First-principles data

Nb5Ir (Cmmm) | r2SCAN | field gradient Vzz (Ir): 27.6 ×10²¹ V/m² | field gradient's asymmetry (Ir): 0.21 | quadrupole coupling size (Ir): 544 MHz | highest NQR line (Ir): 274 MHz